Calculations on SO<sub>2</sub> on α-cristobalite SiO<sub>2</sub>(101) with 2.4 trimethylsiloxy and 2.4 OH groups per nm² (coverage 0.61 per nm², reacted: CH3SO2 (with CH3 from the surface, on Si)) with RPBE-D3//r2SCAN+rVV10 (remark: not checked against measurements; one of several forms of this termination; other products may be lower) yield a reactive adsorption energy from the gas (negative if exothermic) of -0.95 eV. With DFT (r2SCAN), we obtain for O_i in amorphous InGaZnO<sub>4</sub> (charge 0, as a peroxide ion, with O bonded to Ga at 1.84 Å, In at 2.18 Å, and O bonded to Zn at 1.98 Å, Zn at 2.02 Å) (remark: a learned potential made the glass) a O-O bond length of 1.466 Å, a highest harmonic wavenumber of the defect's atoms, with the host held of 923 cm-1 and a mean Bader charge of that O of -0.70 e. With rev-vdW-DF2, we obtain for the reaction SiHF2* → SiHF* + F* on Ir(111) (remark: this method missed its lab check) an activation barrier from the adsorbed reactant of 1.26 eV. With DFT (PBEsol), we obtain for epitaxial Co strained to the in-plane lattice of Au(110) (remark: the same calculation in r2SCAN+rVV10 missed its lab check on wetting; two layers have merged into one denser, buckled layer; includes a change of the substrate itself; a form with a torn or sheared substrate is lower) an energy per atom to add monolayer 2 from the unstrained bulk metal of 0.87 eV. Calculations on the gas-phase dissociative ionization e⁻ + AlH3(OMe2) → AlH2(OMe2) + H⁺ + 2 e⁻ with PBE0-D3(BJ)//ωB97X-D3(BJ) (remark: not checked against measurements) yield a thermochemical threshold energy at 0 K of 17.16 eV. Calculations on the second transition state in the aqueous cleavage of the Ta-N bond of TaO(OH)2-NHTaO(OH)2 (a cluster model of the oxidised surface of a nitride of Ta) by HF (3 further explicit waters, etchant at 1 mol/L, a path on which the metal first binds the new group; at this point: Ta-N breaks) with ωB97M-V/SMD//B3LYP-D4 yield a Ta-N Wiberg bond order (bond to the leaving group) of 0.04, an intrinsic atomic orbital charge on the central Ta of 2.06 e and an intrinsic atomic orbital charge on the leaving N of -0.94 e. Calculations on the vacancy–nitrogen complex (V<sub>O</sub>–N<sub>O</sub>) in m-ZrO<sub>2</sub> (global-minimum configuration found for each charge state) with DD-r2SCAN (remark: its two charges lie on unlike sites or axes; not checked against measurements) yield a transition level above valence band (0/-1) of 4.88 eV, a pressure coefficient of the transition level's height above the valence band (0/-1) of 7 meV/GPa and a pressure coefficient of the transition level's depth below the conduction band (0/-1) of -6 meV/GPa. With DFT (r2SCAN), we obtain for Ti on Hf's site in HfO2 (space group Pca21) (net spin 2 μB at charge +2 and 1 μB at charge +1) (remark: the same atoms are lower as another defect; one charge would lose its carrier to a band; the host itself traps this carrier about as well; this method missed its lab check) a transition level above valence band (+2/+1) of -0.24 eV and a transition level below conduction band (+2/+1) of 5.17 eV. With detailed balance with unit sticking on optB88-vdW//rev-vdW-DF2, we obtain for H<sub>2</sub>O<sub>2</sub> adsorbed on the Cu(111) surface (remark: the same calculation in rev-vdW-DF2 missed its lab check on binding energies) a log10 of the desorption rate constant in s⁻¹ (200 °C) of 11.1, a log10 of the desorption rate constant in s⁻¹ (300 °C) of 11.7 and a log10 of the desorption rate constant in s⁻¹ (400 °C) of 12.1. Calculations on the surface dissociation step SiFI3* + * → SiFI2* + I* on Ni/Si-terminated NiSi(111) with harmonic transition-state theory on RPBE//rev-vdW-DF2 yield a log10 of the backward rate constant in s⁻¹ (300 °C, per site at unit coverages) of -3.1 and a log10 of the reaction probability per collision from the gas (300 °C) of -9.7. With RPBE-D3//r2SCAN+rVV10, we obtain for TiI4 adsorbed on Cl-terminated Si(100)-(2×1) with one Cl per dimer atom (not dissociated, surface concentration 0.85E14 cm-2) (remark: not checked against measurements; at best metastable, as a reacted form is lower in r2SCAN+rVV10) an adsorption energy (negative if bound) of -0.41 eV. With DFT (PBEsol), we obtain for w-Zn<sub>0.67</sub>Mg<sub>0.33</sub>O with 12.5% La and 6.25% compensating vacancies on the cation sublattice (cell and ions relaxed to zero stress, single Zn<sub>23</sub>Mg<sub>16</sub>La<sub>6</sub>O<sub>48</sub> SQS cell) (remark: not checked against measurements) a longitudinal sound speed along c at open circuit of 5.78 km/s. Calculations on gaseous TiCpBr⁺ (doublet, cation of: bromo(cyclopentadienyl)titanium) with ωB97X-D3(BJ) yield a zero-point energy of 2.329 eV. With PBEsol on rescaled r2SCAN geometries, we obtain for a free-standing 1.9 nm thick (110) film of RuAl (space group Pm-3m) (9 atomic layers, with 7.9 H atoms/nm² adsorbed in an ordered layer on the top face, 300 K, current along [1-10]) (remark: not checked against measurements; a slightly lower magnetic state may exist; for the clean film: functionals differ widely on its moments) a ratio to the clean film's ballistic conductance (along the same crystal direction) of 0.895. With DFT (r2SCAN), we obtain for an O atom (bonded to 2 In and 2 Zn at 1.90 to 2.24 Å) in amorphous In-Ga-Zn oxide (In:Ga:Zn = 3:1:2) (defect-free, quenched sample 2) (remark: such values missed their lab check; a learned potential made the glass) a quadrupole coupling C_Q of ¹⁷O of -1.85 MHz and a field-gradient asymmetry η of 0.64. Calculations on migration of the aluminum self-interstitial along the Σ3 (112) symmetric grain boundary ([1-10] tilt axis) in CsCl-type IrAl with RPBE (remark: not checked against measurements) yield a segregation energy from the same defect in bulk IrAl (negative if bound) of -2.91 eV. With r2SCAN+rVV10//rev-vdW-DF2, we obtain for the dissociation of Ti(CH<sub>3</sub>CH(CH<sub>3</sub>)O)(NH<sub>2</sub>)* into Ti(NH<sub>2</sub>)* and CH<sub>3</sub>CH(CH<sub>3</sub>)O* on N/Ti-terminated TiN(100) (remark: this method puts whole depositions too far uphill) a reaction energy (each species adsorbed separately) of 1.72 eV. Calculations on tetragonal Hf<sub>2</sub>Si (space group I4/mcm) (structure optimized with r2SCAN) with PBEsol + Boltzmann transport with a constant mean free path (remark: the same calculation in r2SCAN missed its lab check; a component's sign depends on the scattering that is assumed; so anisotropic that a polycrystal's value can lie far from the mean) yield an ordinary weak-field Hall coefficient at 295 K (negative if electron-like) (field along a) of 0.001 ×10⁻¹⁰ m³/C, an ordinary weak-field Hall coefficient at 295 K (negative if electron-like) (field along c) of 13.0 ×10⁻¹⁰ m³/C and an ordinary weak-field Hall coefficient at 295 K (negative if electron-like) (averaged over directions) of 4.34 ×10⁻¹⁰ m³/C. Calculations on dicarbonyl(methylcyclopentadienyl)(nitrosyl)molybdenum adsorbed on a full inhibitor layer of bis(dimethylamino)dimethylsilane (bound by SiMe2(NMe2)2 → SiC4H12N* + C2H6N*; 1.3 per nm²) on bare W(110) (1.48 nm² cell, gas at 10 Pa) with transition-state theory on optB88-vdW//r2SCAN+rVV10 (remark: not checked against measurements; with estimated vibrations) yield a log10 of the equilibrium fractional coverage by the intact molecule, ignoring reactions (250 °C) of -12.9. With r2SCAN+rVV10 with HSE06 band edges, we obtain for Na on As's site in monoclinic As2Se3 (space group P21/c) (on the 4e site with 3 Se neighbours at a mean 2.42 Å) (remark: a charge may not be stable) a transition level above valence band (+2/+1) of 0.45 eV, a transition level below conduction band (+2/+1) of 1.55 eV, a transition level above valence band (+1/0) of 0.45 eV and a transition level below conduction band (+1/0) of 1.55 eV. With r2SCAN-D4//ωB97X-D3(BJ), we obtain for gaseous TiF4(NMe3) (name: tetrafluoro(trimethylamine)titanium) (remark: not checked against measurements) a vertical ionization energy of 10.19 eV, an adiabatic ionization energy (the cation is in loosely held pieces) of 8.26 eV, a vertical electron affinity of 0.28 eV, an adiabatic electron affinity of 0.64 eV and an anion vertical detachment energy of 1.34 eV. Calculations on cobalt at an interstitial site (Co<sub>i</sub>) in wurtzite AlN with DD-RSH-CAM (remark: a lower state may be missing; a charge may not be stable; a further charge may be stable; this method missed its lab check) yield a lowest stable charge of -2 e. With r2SCAN+rVV10, we obtain for the reaction O-H* + Hf(NMe2)4 → O-Hf(NMe2)3* + HNMe2 (first ligand exchange) on OH-covered bixbyite In<sub>2</sub>O<sub>3</sub>(111), bridging OH site density 3.4 per nm² (1.78 nm² slab cell) a Bader charge of the reacting H atom at the transition state of 0.57 e, a Bader charge of the reacting Hf atom at the transition state of 2.50 e and a Bader charge of the reacting N atom at the transition state of -1.22 e. With DFT (r2SCAN), we obtain for diffusion of the interstitial C along the Σ3 (111)[1-10] symmetric tilt grain boundary in CsCl-type NiAl (remark: not checked against measurements) a migration barrier (along [1-10]) of 0.91 eV, a migration barrier (along [11-2]) of 0.91 eV, a migration barrier in the easiest direction minus the bulk's of 0.48 eV and a migration barrier in the easiest direction minus the bulk's, plus the segregation energy of -0.84 eV.